trigonal In3Ga2AlSb6 (P3m1, #156) / PET-OMat-S+D3(BJ) (machine-learned potential) / softest optical mode frequency at q = 0 (negative if unstable): 19.14 cm-1
14H-SiC (P3m1), +1.6% uniaxial strain along [11-20] / PET-MAD-S 1.6 (machine-learned potential) / strain energy Es: 3.380 meV atom⁻¹ / uniaxial stress (+ tensile, − compressive): 6.545 GPa
rhombohedral ZnTiBr6 (R-3, #148) / LDA / orientationally averaged effective hole mass (harmonic average): 0.544 m_0
WTe2, sheet / PBE / calculated smallest valence-to-conduction band gap at the same k-point: 1.063 eV
In2Ga2SSe3, sheet, +0.75% biaxial strain in its plane / GLLB-SC (remark: doubtful) / orientationally averaged effective hole mass (harmonic average): 2.884 m_0
trigonal TiS2 (P-3m1, #164), in the unit cell of SnS2 / LDA (remark: without LO-TO splitting) / top zone-centre optical mode: 282 cm-1
monoclinic Ga2GeSiO7 (Cm, #8) / MACE-MPA-0 (machine-learned potential) (remark: without LO-TO splitting) / top zone-centre optical mode: 1001 cm-1
trigonal Cu2AuIn2 (P3m1, #156), in the unit cell of Ni2AuIn2 / PBEsol / calculated bandgap: 0.00 eV